First-principles data

Q: What does r2SCAN give for AgB (No. 166)?
A: The bulk modulus K is 134 GPa.